Calculations on Fm-3m Ni(100) on P21/m Nb2Se3(10-1), fit 2 with r2SCAN+rVV10 yield a W_sep of 1.79 J m⁻², a shortest nearest-neighbor distance across the interface of 2.32 angstrom and a contact potential difference Φ(Ni) − Φ(Nb2Se3) of 0.281 eV.
With r2SCAN+rVV10, we obtain for P63/mmc Co(0001) on P63mc ZnO(0001)A (remark: this method failed a lab check: work of separation) a W_sep of 2.35 J m⁻².